HP-clinoenstatite MgSiO3, In atom occupying a Mg lattice site (In_Mg) (site 1 of 2), substituted fraction x = 1/12 by r²SCAN → substitution energy E_sub 6.0 eV
Ba2HfTaO6 (Fm-3m), Rb substituting for Ba, 1 in 8 by GGA-PBEsol → substitution energy E_sub 1.0 eV